compound; symmetry; system; theory; remark; result
orthorhombic molybdenum hemicarbide; Pbcn; Os_{i}; optB86b-vdW on r2SCAN geometries; not checked against measurements; heat of solution of Os from bulk osmium 6.05 eV
cubic IrAl; Pm-3m; Sb_{Ir}; optB86b-vdW on r2SCAN geometries; "not checked against measurements; may not be converged with the cell's size"; solution energy of Sb relative to bulk Sb and bulk Ir 5.12 eV
cubic molybdenum; Im-3m; I_{i}, minimum-energy position, I with 9-fold Mo coordination, matrix Mo forced off lattice sites, for HI decomposing to dissolved I and free H2; DFT-r2SCAN; "not checked against measurements; the small cell strains the interstitial, raising its energy"; "E_sol (no ZPE) 11.09 eV; ZPE-corrected solution energy 11.12 eV"
single interstitial Sn atom in a-Si2N2O; -; q = +2, midgap Fermi level, mean over the most stable site in each supercell; r2SCAN+rVV10 on r2SCAN geometries; "not checked against measurements; a learned potential made the glass; the guest binds to a flaw of the glass in some cells"; "heat of solution relative to bulk Sn 2.64 eV; solution energy relative to a free Sn atom -0.75 eV"
single interstitial Co atom in a-MgSiO3; -; defect charge 0, energetically preferred site of each cell, arithmetic mean over cells; PBEsol on r2SCAN geometries; "not checked against measurements; a learned potential made the glass; an electronic state is unsure; the glass settled further in some cells; this method may prefer other sites"; "heat of solution relative to bulk Co 3.46 eV; solution energy relative to a free Co atom -2.36 eV"
cubic zirconium(III) nitride; Fm-3m; Be_{N}; DFT-r2SCAN; not checked against measurements; heat of solution of beryllium (references: bulk Be, N2) 4.81 eV
extra lanthanum atom in a bond-switched, ordinary-density glassy SiO2 model; -; q = +2, midgap Fermi level, mean over the most stable site in each supercell; PBEsol on r2SCAN geometries; "not checked against measurements; the glass is a bond-switching model"; "heat of solution relative to bulk La -0.31 eV; solution energy relative to a free La atom -5.05 eV"
tetragonal TiAlN2; I4_1/amd; V_Al–Br complex, Br coordinated by 6 N, 3 Ti and 1 Al, one Ti atom moved onto a site of Al, vacancy formation energy included, Br supplied by HBr releasing H2, removed Al referenced to elemental Al; PBEsol on rescaled r2SCAN geometries; not checked against measurements; "E_sol (no ZPE) 8.96 eV; ΔE_sol (with r2SCAN ZPE correction) 8.98 eV"
single interstitial Ir atom in a-La2Si2O7; -; q = +1, midgap Fermi level, mean over the most stable site in each supercell; r2SCAN+rVV10 on r2SCAN geometries; "not checked against measurements; a learned potential made the glass"; "heat of solution relative to bulk Ir 2.88 eV; solution energy relative to a free Ir atom -4.70 eV"
hexagonal titanium diboride; P6/mmm; Ga_{Ti}, Δμi ≤ 0 and vacancy E_f ≥ 0 as the only bounds on the rich limits, no limits from other compounds; PBEsol on r2SCAN geometries; "not checked against measurements; may not be converged with the cell's size"; "Ga impurity formation energy in the Ti-rich limit, referenced to bulk Ga 5.51 eV; Ga impurity formation energy in the B-rich limit, referenced to bulk Ga 2.12 eV"
single interstitial Ag atom in a-Al2O3; -; q = +1, midgap Fermi level, mean over the most stable site in each supercell; HSE06 on r2SCAN geometries; "not checked against measurements; a learned potential made the glass; the glass settled further in some cells"; solution energy relative to a free Ag atom -0.93 eV
hexagonal niobium(III) nitride; P-6m2; Zr_{Nb}; optB86b-vdW on r2SCAN geometries; not checked against measurements; solution energy of Zr relative to bulk Zr and bulk Nb -0.35 eV
hexagonal dipalladium silicide; P-62m; Co_{Si}, most stable of the symmetry-inequivalent sites, chemical-potential limits from the pure elements or the onset of spontaneous vacancies, other compounds neglected; RPBE on r2SCAN geometries; not checked against measurements; "Co impurity formation energy in the Pd-rich limit, referenced to bulk Co 0.25 eV; Co impurity formation energy in the Si-rich limit, referenced to bulk Co 2.24 eV"
trigonal divanadium nitride; P-31m; Mn_{N}, most stable of the symmetry-inequivalent sites, chemical-potential limits from the pure elements or the onset of spontaneous vacancies, other compounds neglected; RPBE on r2SCAN geometries; not checked against measurements; "Mn impurity formation energy in the V-rich limit, referenced to bulk Mn 2.53 eV; Mn impurity formation energy in the N-rich limit, referenced to bulk Mn 5.08 eV"
TaSi2; P6222; S trapped at a vacancy of Si, S next to 5 Ta and 7 Si, including the vacancy's formation, S taken from H2S with release of H2, removed Si referred to the pure element; DFT-r2SCAN; not checked against measurements; "E_sol (no ZPE) 1.20 eV; ZPE-corrected solution energy 1.12 eV"
MoP; P-6m2; Au on Mo's site, rich limits set by the pure elements or spontaneous vacancies, ignoring other compounds; PBEsol on r2SCAN geometries; not checked against measurements; "Au impurity formation energy in the Mo-rich limit, referenced to bulk Au 3.59 eV; Au impurity formation energy in the P-rich limit, referenced to bulk Au 2.07 eV"